Simulation summary

crystal; symmetry; system; theory; E_surf [J/m2]
V12Ni3Ga4N4S; R3; (3-2-12) surface, no spin; r²SCAN; 2.44
Ti₂MnCo (2 1 0) surface; Fm3̄m; -; r²SCAN; 2.49
Ti₂W₁₀Re₃Mn (101̄0) surface; R3̄m; -; r²SCAN; 3.49
vanadium monoxide (101̄2) surface; P6₃/mmc; -; r²SCAN; 1.92
PrH3; Pnnm; (011) surface; GGA-PBEsol; 0.72
LiBa₃RuNb₄O₁₅ (0 1 0) surface; Pmc2₁; -; r²SCAN; 0.95
BaMnO₂ (1 1 0) surface; I4̄2d; -; r²SCAN; 0.63
Cu₂MnAl Heusler alloy (3 3 1) surface; -; -; r²SCAN; 1.73
LaCo₄Ru (1 1 0) surface; Cmmm; -; GGA-PBEsol; 1.97
MnFe₈ (3 0 1) surface; I4/mmm; -; r²SCAN; 2.36
tetragonal silicon disulfide (1 1 0) surface; I4̄2d; -; r²SCAN; 0.67
LaCoSi₂ (0 1 0) surface; Cmcm; -; r²SCAN; 1.41
chalcopyrite zinc tin nitride (1 1 0) surface; -; -; r2SCAN+rVV10; 1.91
Y2Co3Ru; R-3m; (02-21) surface; r²SCAN; 1.73
Ag2MgSiTe4; I-4; (102) surface; r2SCAN+rVV10; 0.46
TaPtCu (2 1 0) surface; Pnma; -; r²SCAN; 1.97